a RuAl/Hf$_{0.5}$Zr$_{0.5}$O$_2$/RuAl capacitor (polar Pca2_1 (001) film, (110) electrodes, short-circuited) (8 cation planes thick, ordered alloy, CsCl-type RuAl strained to fit the film, abrupt single-domain model, polarization counted from cubic fluorite, with 1/2 O added for each outermost cation at its top interface, at the bottom electrode) was studied in r2SCAN+rVV10 (remark: this method missed its lab check; includes any change in the interface's bonding), where its change in the electron barrier on polarization switching (pointing away from the electrode minus toward it) equals -0.08 eV and its effective screening length equals -0.006 Å.
Within TASK on r2SCAN+rVV10 geometries, the short-circuited W(110)/Pca2_1-ZrO$_2$(001)/W(110) heterostructure (8 cation planes thick, bcc W strained to fit the film, abrupt single-domain model, polarization counted from cubic fluorite, with 1 O removed for each outermost cation at its top interface, at the bottom electrode) (remark: the same calculation in r2SCAN+rVV10 missed its lab check; includes any change in the interface's bonding) is found to have a change in the electron barrier on polarization switching (pointing away from the electrode minus toward it) of -0.60 eV.
Within r2SCAN+rVV10, a shorted capacitor of polar (Pca21) ZrO2 (001) between Mo(110) electrodes (8 cation planes thick, bcc Mo strained to fit the film, abrupt single-domain model, polarization counted from cubic fluorite, with 1/2 O added and 1/2 H added for each outermost cation at its top interface, at the top electrode) (remark: this method missed its lab check; includes any change in the interface's bonding) is found to have a change in the electron barrier on polarization switching (pointing away from the electrode minus toward it) of -0.08 eV and an effective screening length of -0.007 Å.
Within LDA on r2SCAN+rVV10 geometries, a short-circuited TiN(111)/Hf$_{0.5}$Zr$_{0.5}$O$_2$(001)/TiN(111) capacitor with a polar Pca2_1 film and Ti-terminated electrodes (8 cation planes thick, ordered alloy, rock-salt TiN strained to fit the film, abrupt single-domain model, polarization counted from cubic fluorite, with Mo in place of the metal of the electrode's first plane at its top interface, at the top electrode) (remark: the same calculation in r2SCAN+rVV10 missed its lab check; includes any change in the interface's bonding) is found to have a change in the electron barrier on polarization switching (pointing away from the electrode minus toward it) of -0.55 eV.
Within TASK on r2SCAN+rVV10 geometries, a short-circuited HfN(111)/Al$_{0.75}$Y$_{0.25}$N(0001)/HfN(111) capacitor with a wurtzite film and Hf-terminated electrodes (8-cation-layer film, minority cations ordered in zigzag chains, NaCl-type HfN electrodes strained to the film's lattice, monodomain, sharp interfaces) (remark: the same calculation in r2SCAN+rVV10 missed its lab check; includes any change in the interface's bonding) is found to have a change in the electron barrier on polarization switching (pointing away from the electrode minus toward it) of -0.52 eV.
the short-circuited W(110)/Pca2_1-Hf$_{0.5}$Zr$_{0.5}$O$_2$(001)/W(110) heterostructure (8 cation planes thick, ordered alloy, bcc W strained to fit the film, abrupt single-domain model, polarization counted from cubic fluorite, with 1/2 O added and 1/2 H added for each outermost cation at its top interface, at the top electrode) was studied in PBEsol with a finer k-mesh on r2SCAN+rVV10 geometries (remark: the same calculation in r2SCAN+rVV10 missed its lab check; includes any change in the interface's bonding), where its change in the electron barrier on polarization switching (pointing away from the electrode minus toward it) equals -0.11 eV.
a shorted capacitor of polar (Pca21) HfO2 (001) between N-ended WN(0001) electrodes (8 cation planes thick, NiAs-type WN strained to fit the film, abrupt single-domain model, polarization counted from cubic fluorite) was studied in PBEsol on r2SCAN+rVV10 geometries (remark: the same calculation in r2SCAN+rVV10 missed its lab check; the electrode is strained by up to 6.7%; an electrode reconstructed; includes any change in the interface's bonding), where its change in the electron barrier on polarization switching (pointing away from the electrode minus toward it) equals -3.00 eV.
Within PBEsol on r2SCAN+rVV10 geometries, a shorted capacitor of wurtzite Ga0.67Sc0.33N (0001) between Ir(111) electrodes (8 cation planes thick, ordered alloy with zigzag chains of the rarer cation, fcc Ir strained to fit the film, abrupt single-domain model) (remark: the same calculation in r2SCAN+rVV10 missed its lab check; includes any change in the interface's bonding) is found to have a change in the electron barrier on polarization switching (pointing away from the electrode minus toward it) of -0.47 eV.
a RuAl/ZrO$_2$/RuAl capacitor (polar Pca2_1 (001) film, (110) electrodes, short-circuited) (sharp-interface monodomain model, 8 cation planes, RuAl (CsCl prototype) strained to the film's in-plane cell, cubic fluorite reference for P) was studied in PBEsol with a finer k-mesh on r2SCAN+rVV10 geometries (remark: the same calculation in r2SCAN+rVV10 missed its lab check; includes any change in the interface's bonding), where its change in the electron barrier on polarization switching (pointing away from the electrode minus toward it) equals -0.39 eV.
the short-circuited Mo(110)/Pca2_1-Hf$_{0.5}$Zr$_{0.5}$O$_2$(001)/Mo(110) heterostructure (8 cation planes thick, ordered alloy, bcc Mo strained to fit the film, abrupt single-domain model, polarization counted from cubic fluorite, with Ti in place of the metal of the electrode's first plane at its top interface, at the top electrode) was studied in PBEsol on r2SCAN+rVV10 geometries (remark: the same calculation in r2SCAN+rVV10 missed its lab check; a band edge is near the Fermi level in r2SCAN+rVV10, so carriers may spill into the film; electrons in the film probably pin an interface's barrier; includes any change in the interface's bonding), where its change in the electron barrier on polarization switching (pointing away from the electrode minus toward it) equals 0.63 eV.
a shorted capacitor of polar (Pca21) Hf0.5Zr0.5O2 (001) on Ti-ended TiN(111) and under RuAl(110) (8 cation planes thick, ordered alloy, rock-salt TiN and CsCl-type RuAl strained to fit the film, abrupt single-domain model, polarization counted from cubic fluorite, at the top electrode) was studied in PBEsol with a finer k-mesh on r2SCAN+rVV10 geometries (remark: the same calculation in r2SCAN+rVV10 missed its lab check; includes any change in the interface's bonding), where its change in the electron barrier on polarization switching (pointing away from the electrode minus toward it) equals -0.31 eV.
Within PBEsol on r2SCAN+rVV10 geometries, a VN(001)/P4mm-PbZr$_{0.5}$Ti$_{0.5}$O$_3$(001)/VN(001) capacitor under short-circuit boundary conditions (17 cation planes thick, ending in PbO, ordered alloy, rock-salt VN strained to fit the film, abrupt single-domain model) (remark: the same calculation in r2SCAN+rVV10 missed its lab check; carriers spilled into the film in r2SCAN+rVV10, so barriers and fields reflect a pinned band edge, not the interface; includes any change in the interface's bonding) is found to have a change in the electron barrier on polarization switching (pointing away from the electrode minus toward it) of -0.56 eV.